Computed values

Crystal & Symmetry & Theory & Mean atomic volume [Å³/atom] \\
\hline
RuCuCo & Imm2 & DFT-PBE & 12.2 \\
SrPdCdCu & No. 216 & DFT-PBEsol & 20.2 \\